r²SCAN run on Al₈NP₇ [P-4m2, #115] finished: average volume per atom = 19 Å³/atom
HSE06 run on InGaAl₃Sb₅ [Imm2, #44] finished: calculated E_gap = 1.3 eV
PBEsol+D3(BJ)-ATM run on MgRh₂In [Fm-3m, #225] (remark: without LO-TO splitting) finished: highest-frequency Γ mode without LO–TO splitting = 299 cm^-1
PBEsol run on double perovskite Ba₂ScTaO₆ (remark: without LO-TO splitting) finished: highest-frequency Γ mode without LO–TO splitting = 813 cm^-1